DFT results

BaGdO3 (Imma)
functional: HSE06
calculated E$_g$ (one spin channel): 6.65 eV